Calculated properties

Q: What does r2SCAN+rVV10 give for the reaction O-Hf(NEtMe)3* + N2H4 → O-Hf(NEtMe)2(NHNH2)* + HNEtMe (co-reactant's ligand exchange; following O-H* + Hf(NEtMe)4 → O-Hf(NEtMe)3* + HNEtMe; the grafted Hf is bonded to one O and one OH of the surface) on α-cristobalite SiO2(101) with 4.9 single silanols per nm² (1.63 nm² cell) (remark: not checked against measurements; includes a rearrangement after desorption; other bonds change too)?
A: The desorption energy of the gaseous product is -0.09 eV.